{"compound": "(110)-oriented HfTiMoPd surface", "space_group": "P4mm", "system": "6.8 Å thick layer", "method": "DFT-HSE06", "remark": "doubtful: it includes the strain energy of another functional's geometry", "surface energy σ [J/m2]": 2.2}
{"compound": "Zr2Pt2GaBi", "space_group": "I-42d", "system": "(110) surface, 8.9 Å film", "method": "PET-OMat-S (machine-learned potential)", "surface energy σ [J/m2]": 1.4}
{"compound": "(100)-oriented Cs2AgAuCl2Br4 surface", "space_group": "I4/mmm", "system": "11.3 Å thick layer", "method": "DFT-HSE06", "surface energy σ [J/m2]": 0.1}
{"compound": "(010)-oriented MgCu2SiSSe3 surface", "space_group": "Cm", "system": "7.9 Å thick layer", "method": "DFT-r2SCAN", "surface energy σ [J/m2]": 0.6}
{"compound": "Rh5CoAl4", "space_group": "P4/mmm", "system": "(110) surface, 6.3 Å film", "method": "DFT-r2SCAN", "surface energy σ [J/m2]": 2.1}
{"compound": "(010)-oriented ordered ZnSe0.5Te0.5 surface", "space_group": "Cm", "system": "4.1 Å thick layer", "method": "DFT (LDA)", "remark": "doubtful: it includes the strain energy of another functional's geometry", "surface energy σ [J/m2]": 0.4}
{"compound": "(10-10)-oriented palladium trifluoride surface", "space_group": "P321", "system": "10.9 Å thick layer", "method": "DFT-r2SCAN", "surface energy σ [J/m2]": 0.4}
{"compound": "(010)-oriented ordered Cd0.2Hg0.8S surface", "space_group": "Cm", "system": "8.3 Å thick layer", "method": "DFT-HSE06", "surface energy σ [J/m2]": 0.2}
{"compound": "(010)-oriented ZrMo2B4 surface", "space_group": "Immm", "system": "8.2 Å thick layer", "method": "SevenNet-0 (machine-learned potential)", "surface energy σ [J/m2]": 2.7}
{"compound": "(100)-oriented Pd2PtGe2 surface", "space_group": "Cmc2_1", "system": "3.8 Å thick layer", "method": "PET-MAD-S 1.6 (machine-learned potential)", "surface energy σ [J/m2]": 1.3}
{"compound": "(100)-oriented Ag2Al surface", "space_group": "C2/c", "system": "14.2 Å thick layer", "method": "DFT-PBEsol", "surface energy σ [J/m2]": 1.2}
{"compound": "(110)-oriented Au5Zn2Ga2 surface", "space_group": "C2/m", "system": "7.8 Å thick layer", "method": "MACE-MPA-0 (machine-learned potential)", "surface energy σ [J/m2]": 0.6}
{"compound": "(110)-oriented Ta3Mo2Rh surface", "space_group": "P4/mmm", "system": "9.1 Å thick layer", "method": "DFT-r2SCAN", "surface energy σ [J/m2]": 2.7}
{"compound": "(10-11)-oriented BaBi2O6 surface", "space_group": "P-31m", "system": "11.1 Å thick layer", "method": "DFT-HSE06", "surface energy σ [J/m2]": 0.7}
{"compound": "Li2HCl", "space_group": "R-3m", "system": "(11-20) surface, 8.3 Å film", "method": "DFT-r2SCAN", "surface energy σ [J/m2]": 0.4}
{"compound": "(100)-oriented Ni6SbTe2 surface", "space_group": "I4mm", "system": "5.6 Å thick layer", "method": "BEEF-vdW", "remark": "doubtful: it includes the strain energy of another functional's geometry", "surface energy σ [J/m2]": 1.0}
{"compound": "ilmenite-type ZnGeO3", "space_group": "R-3", "system": "(10-11) surface, 12.4 Å film", "method": "DFT-HSE06", "surface energy σ [J/m2]": 1.4}
{"compound": "(001)-oriented Sc3Au2Ga4 surface", "space_group": "C2/m", "system": "21.9 Å thick layer", "method": "SG4", "remark": "doubtful: it includes the strain energy of another functional's geometry", "surface energy σ [J/m2]": 1.2}
{"compound": "(10-11)-oriented Sc2Hf2Zr surface", "space_group": "R-3m", "system": "8.2 Å thick layer", "method": "DFT-HSE06", "remark": "doubtful: it includes the strain energy of another functional's geometry", "surface energy σ [J/m2]": 1.6}
{"compound": "(10-10)-oriented Mg3ZrCu4 surface", "space_group": "R-3m", "system": "5.1 Å thick layer", "method": "DFT-HSE06", "remark": "doubtful: it includes the strain energy of another functional's geometry", "surface energy σ [J/m2]": 1.2}
{"compound": "(11-20)-oriented In5NP2Sb2 surface", "space_group": "R3m", "system": "4.2 Å thick layer", "method": "DFT-HSE06", "remark": "doubtful: it includes the strain energy of another functional's geometry", "surface energy σ [J/m2]": 0.2}
{"compound": "(110)-oriented Ca4Mg surface", "space_group": "I4/m", "system": "13.6 Å thick layer", "method": "PET-OMat-S (machine-learned potential)", "surface energy σ [J/m2]": 0.4}
{"compound": "(010)-oriented Ti2W surface", "space_group": "P2_1/m", "system": "6.7 Å thick layer", "method": "DFT-r2SCAN", "surface energy σ [J/m2]": 2.3}
{"compound": "(101)-oriented CaCoF4 surface", "space_group": "I4_1/a", "system": "9.4 Å thick layer", "method": "DFT-r2SCAN", "surface energy σ [J/m2]": 0.7}